DFT results

With r2SCAN+rVV10, we obtain for AlHMe2 adsorbed on bare W(110) (coverage 0.88 per nm², intact) (remark: at best metastable, as a reacted form is lower in r2SCAN+rVV10) a min. d(Al–W), adsorbate Al to surface W of 2.68 Å, a min. d(C–W), adsorbate C to surface W of 2.37 Å, a min. d(H–W), adsorbate H to surface W of 1.81 Å, a maximum adsorption-induced Al–H bond length change of 0.199 Å, a maximum adsorption-induced Al–C bond length change of 0.146 Å and a maximum adsorption-induced C–H bond length change of 0.028 Å.